Simulation summary

cubic PbSrTi₂O₆ (Fm3̄m); SevenNet-0 (machine-learned potential); formation enthalpy -2.75 eV atom⁻¹
PdSnSb2 (R3m); r2SCAN (remark: doubtful: it includes the strain energy of another functional's geometry); formation enthalpy -0.06 eV atom⁻¹
orthorhombic CsPbI₂Br (Pmmm), optimization started from an orthorhombic Pmmm cell; LDA; formation enthalpy -1.34 eV atom⁻¹
tetragonal CsPbCl₃ (I4/mcm); PBEsol; formation enthalpy -1.57 eV atom⁻¹
monoclinic Hf₂ZrGeO₈ (Cm); SevenNet-0 (machine-learned potential); formation enthalpy -2.99 eV atom⁻¹
orthorhombic Pd₅NiSi₃ (Amm2); LDA (remark: doubtful: it includes the strain energy of another functional's geometry); formation enthalpy -0.68 eV atom⁻¹
rhombohedral SnP₃ (R3̄m); r2SCAN; formation enthalpy -0.02 eV atom⁻¹
SnGe3S4 (Pm); SevenNet-l3i5 (machine-learned potential) (remark: doubtful: it includes the strain energy of another functional's geometry); formation enthalpy -0.30 eV atom⁻¹
rhombohedral ScSbSe₂Te (R3m); MACE-MPA-0+D3(BJ) (machine-learned potential); formation enthalpy -0.87 eV atom⁻¹
orthorhombic CoNi₂Si₆ (Immm); PBE (remark: doubtful: it includes the strain energy of another functional's geometry); formation enthalpy -0.42 eV atom⁻¹
PtNiGeSi (P21); r2SCAN (remark: doubtful: it includes the strain energy of another functional's geometry); formation enthalpy -0.24 eV atom⁻¹
Zr4CdAlC2 (P-6m2); r2SCAN (remark: doubtful: it includes the strain energy of another functional's geometry); formation enthalpy -0.72 eV atom⁻¹
tetragonal SnBi₂Te₄ (I4̄m2); PBE; formation enthalpy -0.14 eV atom⁻¹; vs lab value: SnBi2Te4 (R-3m): formation enthalpy -170.5 kJ/mol (298 K, EMF)
Al2SeS (P-6m2); revPBE+D3(BJ); formation enthalpy -0.75 eV atom⁻¹
tetragonal Sr₂NbSnO₆ (I4/m); r2SCAN; formation enthalpy -2.75 eV atom⁻¹
cubic TaMoCo₄ (F4̄3m); PBEsol; formation enthalpy -0.13 eV atom⁻¹
orthorhombic HfTaSi (Pnma); PBEsol; formation enthalpy -0.74 eV atom⁻¹
rhombohedral Al₂AsP (R3m); PBEsol; formation enthalpy -0.50 eV atom⁻¹
delta2-MoN; PET-OMAD-S (machine-learned potential); formation enthalpy -0.38 eV atom⁻¹; vs lab value: MoN (phase not stated): formation enthalpy -17 kcal/mol
monoclinic Sn₄S₅TeSe₂ (Cm); PET-MAD-S 1.6 (machine-learned potential); formation enthalpy -0.43 eV atom⁻¹
trigonal InBiNF (P3m1); r2SCAN+D4 (remark: doubtful: it includes the strain energy of another functional's geometry); formation enthalpy -0.83 eV atom⁻¹
trigonal WRuN₂ (P3m1); PET-OMat-S (machine-learned potential); formation enthalpy 0.06 eV atom⁻¹
monoclinic Ba₄ScNbSe₈ (C2/m); revTPSS (remark: doubtful: it includes the strain energy of another functional's geometry); formation enthalpy -1.71 eV atom⁻¹
tetragonal In₂GaAs₂Sb (I4mm); PW91 (remark: doubtful: it includes the strain energy of another functional's geometry); formation enthalpy 0.03 eV atom⁻¹
Cs6ZnSnSe6 (Cm); PBE (remark: doubtful: it includes the strain energy of another functional's geometry); formation enthalpy -1.03 eV atom⁻¹
In2GaAlAs4 (P3m1); PBEsol; formation enthalpy -0.25 eV atom⁻¹
monoclinic Na₂MnGeO₄ (Pc); PBE+U; formation enthalpy -2.12 eV atom⁻¹
orthorhombic ZrTiGe₂ (Pmmn); rSCAN (remark: doubtful: it includes the strain energy of another functional's geometry); formation enthalpy -0.57 eV atom⁻¹
Ho4Fe4Si7 (I4/mmm); PBE; formation enthalpy -0.61 eV atom⁻¹
Li4CuF5 (I4/mmm); PBEsol; formation enthalpy -2.46 eV atom⁻¹
monoclinic Cd₅SeTe₄ (C2/m); PBE; formation enthalpy -0.32 eV atom⁻¹
orthorhombic TaHfWC₃ (Imm2); r2SCAN (remark: doubtful: it includes the strain energy of another functional's geometry); formation enthalpy -0.58 eV atom⁻¹